Compound & Symmetry & Case & Method & Remark & Density of states within about 0.2 eV of the Fermi level [states/eV per atom] & Spin polarisation near the Fermi level [%] \\
\hline
intermetallic CoIn$_2$ & Fddd & (100) surface, 6.4 Å thick film & GGA-PBEsol & doubtful & 0.818 & -38.78 \\